{"compound": "InO₃Sc", "space_group": "R3c", "method": "GGA-PBE", "average electron effective mass [m0]": 0.40}